Computed values

HSE06 hybrid DFT gives a neutral F interstitial in NaPdTl2F6 (space group I4/mmm) (30-atom cell, from the pure elements) (remark: doubtful: it includes the strain energy of another functional's geometry) a formation energy E_f of -1.85 eV.
HSE06 hybrid DFT gives neutral O(i) in Hf7TiC8 (space group P4/mmm) (32-atom cell, from the pure elements) (remark: doubtful: it includes the strain energy of another functional's geometry) a formation energy E_f of 0.72 eV.
r2SCAN meta-GGA gives neutral Ga(Ru) in RuGaF6 (space group R-3) (32-atom cell) a calculated largest eigenvalue gap in the neighborhood of the Fermi level of 0.939 eV and a calculated ε(lowest unoccupied) − ε(highest occupied) of 0.886 eV.
r²SCAN+SOC gives the (10-10) surface of YRu2 (space group P63/mmc) (9.0 Å film) (remark: doubtful: it includes the strain energy of another functional's geometry) a γ_surf of 1.99 J/m2.
HSE06 hybrid DFT predicts that As(S) in BaAl2S2Se2 (space group Cccm) (1 in 8) has a calculated largest eigenvalue gap in the neighborhood of the Fermi level of 2.086 eV, a calculated ε(lowest unoccupied) − ε(highest occupied) of 1.220 eV, a total spin moment per cell of 1 μB and a maximum spin magnetic moment on a single atom of 0.401 μB.
vdW-DF3-opt2 predicts that the (110) surface plane of Cd2OSe (space group I-42d) (7.9 Å film) has a CBM depth below vacuum of 5.01 eV.
r2SCAN meta-GGA predicts that neutral Va(Hf) (site 2 of 3) in Hf5NbRu6 (space group Immm) (24-atom cell, from the pure elements) has a formation energy E_f of 3.44 eV.
HSE06 hybrid DFT gives LaYAu4 (space group P4/mmm) (remark: doubtful: it includes the strain energy of another functional's geometry) a ΔEf of -0.82 eV per atom.
HSE06 hybrid DFT gives CuPtF6 (space group R-3) a maximum spin magnetic moment on a single atom of 0.872 μB.
HSE06 hybrid DFT predicts that the (010) surface of Cd4HgS4Te (space group Imm2) (8.5 Å film) has a γ_surf of 0.29 J/m2.
optB88-vdW gives neutral Ag(Pd) (6-fold site) in PdAgO2 (space group C2/m) (24-atom cell, from the pure elements) (remark: doubtful: it includes the strain energy of another functional's geometry) a formation energy E_f of 2.18 eV.
DFT (PBEsol) predicts that a neutral Se vacancy in a sheet of HgSe (32-atom cell) (remark: doubtful) has a CBM depth below vacuum of 4.18 eV.
r²SCAN+D3(BJ) gives neutral Va(Mg) in MgWPd6 (space group P4/mmm) (32-atom cell, from the pure elements) (remark: doubtful: it includes the strain energy of another functional's geometry) a formation energy E_f of 3.18 eV.
DFT (PBEsol) gives the (0001) surface plane of Pd6AuIn8 (space group R-3) (11.0 Å film) an electron work function of 4.20 eV.
DFT-LDA predicts that Mg2Sc2Co (space group I4/mmm) (remark: doubtful: it includes the strain energy of another functional's geometry) has a ΔEf of -0.17 eV per atom.
HSE06 hybrid DFT predicts that the (11-20) surface plane of InGa4PAs4 (space group R3m) (8.1 Å film) has a γ_surf of 0.59 J/m2.